First-principles data

1. CH$_3$N(CH$_2$)CH$_2$CH$_2$N(CH$_3$)CH$_3$ adsorbed on the Al-terminated Ni$_2$Al$_3$(10-11) surface: r2SCAN+rVV10//rev-vdW-DF2 (remark: the same calculation in rev-vdW-DF2 missed its lab check) formation energy referenced to gas-phase CH$_4$, NH$_3$ and H$_2$ 4.64 eV